Simulation summary

Ga-Zn-O in the amorphous phase (Ga:Zn at. ratio 1:2), Ga atom (bonded to 4 O; 3.92 Å from the defect) at an O vacancy holding one H (charge +1; as H on metal; the missing O was bonded to 1 Ga and 2 Zn; nearest metals Ga at 1.7 Å, Zn at 1.9 Å, Zn at 3.3 Å, Zn at 3.3 Å and Ga at 3.3 Å) / HSE06 on r2SCAN geometries (remark: such values missed their lab check; a learned potential made the glass) / C_Q (e²qQ/h) of ⁷¹Ga -11.4 MHz